Simulation summary

At the LAK on r2SCAN geometries level, a Zn atom (bonded to 4 O; 3.94 Å from the defect) at an O vacancy with one H 3.1 Å away (charge -1; as H on metal; the missing O was bonded to 1 In, 2 Ga and 1 Zn; the metals nearest to the vacant site are Zn at 1.6 Å, In at 2.0 Å, Ga at 2.3 Å, In at 3.2 Å and Ga at 3.4 Å) in amorphous InGaZnO4 of low density (5.24 g/cm³) (remark: such values missed their lab check; a learned potential made the glass; it may ionize in a larger cell; metals trap two of the electrons, and in HSE06 such forms are almost never as stable as charge +1) shows a nuclear quadrupole coupling constant C_Q of ⁶⁷Zn of 23.3 MHz.